DFT results

r2SCAN+rVV10 gives monoclinic (P21/c) ZrO2 with Y on 6.25% of the cation sites, compensating vacancies on 1.56% of the O sites and uncompensated vacancies on 3.12% of the O sites (stress-free, one quasi-random Zr30Y2O61 cell) (remark: not checked against measurements) a short lattice constant of the pseudocubic cell of 5.165 Å, an intermediate pseudo-cubic cell parameter of 5.224 Å and a maximum pseudocubic lattice parameter of 5.310 Å.
hybrid DFT (HSE06) gives monoclinic (P21/c) ZrO2 with Mo on 12.5% of the cation sites and compensating vacancies on 6.25% of the cation sites (stress-free, one quasi-random Zr26Mo4O64 cell) (remark: not checked against measurements) a short lattice constant of the pseudocubic cell of 5.118 Å, an intermediate pseudo-cubic cell parameter of 5.162 Å and a maximum pseudocubic lattice parameter of 5.383 Å.
r2SCAN+rVV10 predicts that monoclinic Hf₀.₅Zr₀.₅O₂, space group P21/c, doped with aluminum (12.5% of cation sites) and containing 3.12% compensating oxygen vacancies (clamped to the polar phase's (111) plane at -2% biaxial strain, in its own lowest orientation, one quasi-random Hf14Zr14Al4O62 cell) (remark: not checked against measurements; the monoclinic phase is strongly distorted) has a short lattice constant of the pseudocubic cell of 5.039 Å, an intermediate pseudo-cubic cell parameter of 5.098 Å and a maximum pseudocubic lattice parameter of 5.279 Å.
DFT (r2SCAN) gives the P21/c monoclinic phase of Hf₀.₅Zr₀.₅O₂ with Y dopants on 6.25% of cation sites and Ta co-dopants on 6.25% (clamped to the polar phase's (001) plane at -2% biaxial strain, in its own lowest orientation, one quasi-random Hf14Zr14Y2Ta2O64 cell) (remark: not checked against measurements) a short lattice constant of the pseudocubic cell of 4.960 Å, an intermediate pseudo-cubic cell parameter of 5.167 Å and a maximum pseudocubic lattice parameter of 5.391 Å.
r2SCAN+rVV10 predicts that polar orthorhombic (Pca21) Hf0.5Zr0.5O2 with La on 6.25% of the cation sites and compensating vacancies on 1.56% of the O sites (clamped to the polar phase's (111) plane at +3% biaxial strain, in its own lowest orientation, one quasi-random Hf15Zr15La2O63 cell) (remark: not checked against measurements) has a short lattice constant of the pseudocubic cell of 5.134 Å, an intermediate pseudo-cubic cell parameter of 5.153 Å and a maximum pseudocubic lattice parameter of 5.345 Å.
DFT-LDA predicts that t-phase (P42/nmc) HfO₂ with Al and Ce dopants on 6.25% and 3.12% of the cation sites and compensating vacancies on 1.56% of the O sublattice (stress-free, one quasi-random Hf29Al2CeO63 cell) (remark: not checked against measurements; the tetragonal cell is distorted, and is tetragonal only on average) has a short lattice constant of the pseudocubic cell of 5.009 Å, an intermediate pseudo-cubic cell parameter of 5.028 Å and a maximum pseudocubic lattice parameter of 5.117 Å.
DFT (PBEsol) predicts that m-ZrO₂ (space group P21/c) with substitutional Al at 3.12% and Y at 3.12% of cation sites plus charge-compensating vacancies at 1.56% of O sites (stress-free, one quasi-random Zr30AlYO63 cell) (remark: not checked against measurements) has a short lattice constant of the pseudocubic cell of 5.137 Å, an intermediate pseudo-cubic cell parameter of 5.203 Å and a maximum pseudocubic lattice parameter of 5.284 Å.
r2SCAN+rVV10 predicts that tetragonal P42/nmc Hf₀.₅Zr₀.₅O₂ with Si substituting 6.25% of the cations (clamped to the polar phase's (001) plane at -3% biaxial strain, in its own lowest orientation, one quasi-random Hf15Zr15Si2O64 cell) (remark: not checked against measurements; the tetragonal cell is distorted, and is tetragonal only on average) has a short lattice constant of the pseudocubic cell of 4.872 Å, an intermediate pseudo-cubic cell parameter of 5.135 Å and a maximum pseudocubic lattice parameter of 5.265 Å.
DFT (PBEsol) gives tetragonal P42/nmc ZrO₂ (clamped to the polar phase's (101) plane at -2% biaxial strain, in its own lowest orientation) (remark: not checked against measurements) a short lattice constant of the pseudocubic cell of 4.950 Å, an intermediate pseudo-cubic cell parameter of 5.093 Å and a maximum pseudocubic lattice parameter of 5.191 Å.
DFT-LDA gives antipolar o-ZrO₂ (Pbca) containing 6.25% La and 3.12% Si on a cation basis plus compensating V_O on 1.56% of the O sublattice (stress-free, one quasi-random Zr29La2SiO63 cell) (remark: not checked against measurements) a short lattice constant of the pseudocubic cell of 5.027 Å, an intermediate pseudo-cubic cell parameter of 5.076 Å and a maximum pseudocubic lattice parameter of 5.217 Å.
r2SCAN+rVV10 predicts that antipolar o-HfO₂ (Pbca) containing 12.5% Gd and 6.25% Ge on a cation basis plus compensating V_O on 3.12% of the O sublattice (stress-free, one quasi-random Hf26Gd4Ge2O62 cell) (remark: not checked against measurements; a more distorted form of the stress-free antipolar phase is lower) has a short lattice constant of the pseudocubic cell of 5.035 Å, an intermediate pseudo-cubic cell parameter of 5.104 Å and a maximum pseudocubic lattice parameter of 5.234 Å.
DFT (PBEsol) gives antipolar o-ZrO₂ (Pbca) with 6.25% Y cation substitution compensated by 1.56% vacancies on the O sublattice (clamped to the polar phase's (001) plane at +3% biaxial strain, in its own lowest orientation, one quasi-random Zr30Y2O63 cell) (remark: not checked against measurements) a short lattice constant of the pseudocubic cell of 4.916 Å, an intermediate pseudo-cubic cell parameter of 5.218 Å and a maximum pseudocubic lattice parameter of 5.423 Å.
r2SCAN+rVV10 predicts that the tetragonal (P42/nmc) phase of HfO₂ doped with Gd on 12.5% of cation sites, with 3.12% of the O sites vacant for charge compensation (clamped to the polar phase's (001) plane at -2% biaxial strain, in its own lowest orientation, one quasi-random Hf28Gd4O62 cell) (remark: not checked against measurements; the tetragonal cell is distorted, and is tetragonal only on average) has a short lattice constant of the pseudocubic cell of 4.964 Å, an intermediate pseudo-cubic cell parameter of 5.151 Å and a maximum pseudocubic lattice parameter of 5.179 Å.
DFT-LDA predicts that P42/nmc tetragonal HfO₂ containing 6.25% lanthanum and 6.25% niobium on the metal sites (stress-free, one quasi-random Hf28La2Nb2O64 cell) (remark: not checked against measurements; the tetragonal cell is distorted, and is tetragonal only on average) has a short lattice constant of the pseudocubic cell of 5.034 Å, an intermediate pseudo-cubic cell parameter of 5.059 Å and a maximum pseudocubic lattice parameter of 5.124 Å.
DFT (PBEsol) gives antipolar o-HfO₂ (Pbca) with 3.12% Pb cation substitution compensated by 1.56% vacancies on the O sublattice (stress-free, one quasi-random Hf31PbO63 cell) (remark: not checked against measurements) a short lattice constant of the pseudocubic cell of 4.987 Å, an intermediate pseudo-cubic cell parameter of 5.067 Å and a maximum pseudocubic lattice parameter of 5.233 Å.
hybrid DFT (HSE06) gives monoclinic (P21/c) HfO2 with Y on 6.25% of the cation sites and compensating vacancies on 1.56% of the O sites, with the dopants filling adjacent cation planes in turn, normal to the polar phase's c axis (stress-free, Hf30Y2O63 cell) (remark: not checked against measurements) a short lattice constant of the pseudocubic cell of 5.153 Å, an intermediate pseudo-cubic cell parameter of 5.186 Å and a maximum pseudocubic lattice parameter of 5.318 Å.
r2SCAN+rVV10 predicts that Hf₀.₅Zr₀.₅O₂ with the monoclinic P21/c crystal structure (clamped to the polar phase's (111) plane at 0% biaxial strain, in its own lowest orientation, one quasi-random Hf16Zr16O64 cell) (remark: not checked against measurements; the monoclinic phase is strongly distorted) has a short lattice constant of the pseudocubic cell of 5.072 Å, an intermediate pseudo-cubic cell parameter of 5.179 Å and a maximum pseudocubic lattice parameter of 5.398 Å.
r2SCAN+rVV10 gives Ti:ZrO₂ in the antipolar Pbca phase, 6.25 cation% Ti (clamped to the polar phase's (111) plane at -2% biaxial strain, in its own lowest orientation, one quasi-random Zr30Ti2O64 cell) (remark: not checked against measurements) a short lattice constant of the pseudocubic cell of 4.982 Å, an intermediate pseudo-cubic cell parameter of 5.035 Å and a maximum pseudocubic lattice parameter of 5.210 Å.
DFT (r2SCAN) predicts that the antipolar Pbca phase of HfO₂ with uncompensated oxygen vacancies at 3.12% of the oxygen sites (stress-free, Hf32O62 cell) (remark: not checked against measurements) has a short lattice constant of the pseudocubic cell of 5.005 Å, an intermediate pseudo-cubic cell parameter of 5.044 Å and a maximum pseudocubic lattice parameter of 5.230 Å.
r2SCAN+rVV10 predicts that tetragonal P42/nmc HfO₂ with Ce substituting 6.25% of the cations (clamped to the polar phase's (001) plane at -3% biaxial strain, in its own lowest orientation, one quasi-random Hf30Ce2O64 cell) (remark: not checked against measurements) has a short lattice constant of the pseudocubic cell of 4.895 Å, an intermediate pseudo-cubic cell parameter of 5.094 Å and a maximum pseudocubic lattice parameter of 5.246 Å.
DFT (r2SCAN) predicts that the tetragonal (P42/nmc) phase of ZrO₂ doped with Gd on 6.25% of cation sites, with 1.56% of the O sites vacant for charge compensation (clamped to the polar phase's (111) plane at -1% biaxial strain, in its own lowest orientation, one quasi-random Zr30Gd2O63 cell) (remark: not checked against measurements) has a short lattice constant of the pseudocubic cell of 5.099 Å, an intermediate pseudo-cubic cell parameter of 5.111 Å and a maximum pseudocubic lattice parameter of 5.217 Å.
DFT (r2SCAN) gives tetragonal (P42/nmc) ZrO2 with La on 12.5% of the cation sites and compensating vacancies on 3.12% of the O sites, with the dopants clustered on neighbouring sites (stress-free, Zr28La4O62 cell) (remark: not checked against measurements; the tetragonal cell is distorted, and is tetragonal only on average) a short lattice constant of the pseudocubic cell of 5.176 Å, an intermediate pseudo-cubic cell parameter of 5.187 Å and a maximum pseudocubic lattice parameter of 5.265 Å.
DFT-LDA gives the P21/c monoclinic phase of HfO₂ with In dopants on 3.12% of cation sites and Ta co-dopants on 3.12% (stress-free, one quasi-random Hf30InTaO64 cell) (remark: not checked against measurements) a short lattice constant of the pseudocubic cell of 5.047 Å, an intermediate pseudo-cubic cell parameter of 5.141 Å and a maximum pseudocubic lattice parameter of 5.214 Å.
DFT (PBEsol) gives polar orthorhombic (Pca21) HfO2 with Ba on 3.12% of the cation sites and compensating vacancies on 1.56% of the O sites (clamped to the polar phase's (111) plane at +2% biaxial strain, in its own lowest orientation, one quasi-random Hf31BaO63 cell) (remark: not checked against measurements) a short lattice constant of the pseudocubic cell of 5.063 Å, an intermediate pseudo-cubic cell parameter of 5.099 Å and a maximum pseudocubic lattice parameter of 5.296 Å.